Compound, Symmetry, Case, Theory, Remark, Result
NbSi2, P6222, Ni migration by the interstitial mechanism, r2SCAN, -, "nickel Bader net charge in the minimum-energy state -2.09 e; m_Ni, lowest-energy state 0 μB; ground-state relaxation volume 15.4 Å3; shortest Ni–Si interatomic distance in the most stable configuration 2.08 Å; shortest Ni–Nb interatomic distance in the most stable configuration 2.67 Å"
additional Ni atom in organosilicate glass (SiCOH) with a 25% fraction of CH2 bridging groups, -, "q = +1, ensemble mean over amorphous models, lowest-energy site in each", r2SCAN, the glass is a bond-switching model, q_Bader(Ni) 0.74 e; net spin magnetization 1 μB
RuSi, Pm-3m, Ni migration by the interstitial mechanism, r2SCAN, -, Bader atomic charge of nickel in the transition-state configuration -0.88 e; Ni magnetic moment at the saddle point 0 μB; relaxation volume at the saddle point 20.3 Å3; minimum Ni-Si distance at the transition state 1.98 Å; minimum Ni-Ru distance at the transition state 2.19 Å